DFT results

[HSE06@PBE] rutile SnO2 in P42/mnm, +2% uniaxial strain along [001], other dimensions held: calculated minimum direct energy gap = 2.427 eV [experimental value: unstrained SnO2 (rutile, P42/mnm): band gap = 3.54 eV (298 K, direct)]
[LDA] ordered Ga₀.₅Al₀.₅Sb in R3m, No. 160: calculated minimum direct energy gap = 0.174 eV
[AM05] YSb₂BN₄ in Cm, No. 8, at 6 GPa: calculated minimum direct energy gap = 0.622 eV
[HSE06] zinc-blende ZnS: calculated minimum direct energy gap = 2.928 eV [experimental value: band gap = 3.84 eV (β, zincblende)]